Calculated properties

At the r²SCAN level, a self-supporting film (orientation (110), thickness 0.29 nm) of tetragonal ditantalum silicide in #140 (3 atomic layers, both faces Ta-terminated and cut 0.75 Å above the next Si layer, 300 K, current along [1-1-1], by projection on atomic spheres) (remark: the relaxation wasn't fully converged; magnetic here, unlike the bulk, perhaps spuriously; functionals differ widely on its moments) shows a fraction of the ballistic conductance carried by layer 1 from the top (Ta) of 43.8 %, a fraction of the ballistic conductance carried by layer 2 from the top (Si) of 11.5 % and a fraction of the ballistic conductance carried by layer 3 from the top (Ta) of 44.7 %.
At the r²SCAN level, a free-standing 1.06 nm thick (100) film of TiN in Fm-3m (5 atomic layers, with 5.6 H atoms/nm² adsorbed in an ordered layer on the top face, 300 K, current along [011], by projection on atomic spheres) (remark: the adsorbed layer is unstable against desorbing as molecules) shows a ballistic conductance projected onto the H adsorbate, normalized to the total of 0.0 %, a fraction of the ballistic conductance carried by layer 1 from the top (Ti/N) of 14.8 %, a fraction of the ballistic conductance carried by layer 2 from the top (Ti/N) of 19.9 %, a fraction of the ballistic conductance carried by layer 3 from the top (Ti/N) of 20.9 %, a fraction of the ballistic conductance carried by layer 4 from the top (Ti/N) of 23.6 % and a fraction of the ballistic conductance carried by layer 5 from the top (Ti/N) of 20.8 %.
At the r²SCAN level, a self-supporting film (orientation (0001), thickness 3.94 nm) of hexagonal titanium in #194 (17 atomic layers, 300 K, current along [11-20], by projection on atomic spheres) (remark: magnetic here, unlike the bulk, perhaps spuriously; functionals differ widely on its moments) shows a proportion of the total ballistic conductance G_bal in atomic plane 13, counting from the top of 6.2 %, a proportion of the total ballistic conductance G_bal in atomic plane 14, counting from the top of 5.6 %, a proportion of the total ballistic conductance G_bal in atomic plane 15, counting from the top of 5.9 %, a proportion of the total ballistic conductance G_bal in atomic plane 16, counting from the top of 5.4 % and a proportion of the total ballistic conductance G_bal in atomic plane 17, counting from the top of 5.5 %.
At the r²SCAN level, a self-supporting film (orientation (010), thickness 4.28 nm) of orthorhombic titanium disilicide in #63 (31 atomic layers, both faces Si-terminated and cut 1.99 Å above the next Ti layer, 300 K, current along [100], by projection on atomic spheres) shows a fraction of the ballistic conductance carried by layer 25 from the top (Ti) of 6.3 %, a fraction of the ballistic conductance carried by layer 26 from the top (Si) of 1.2 %, a fraction of the ballistic conductance carried by layer 27 from the top (Ti) of 6.3 %, a fraction of the ballistic conductance carried by layer 28 from the top (Si) of 0.5 %, a fraction of the ballistic conductance carried by layer 29 from the top (Si) of 0.8 % and a fraction of the ballistic conductance carried by layer 30 from the top (Ti) of 8.5 %.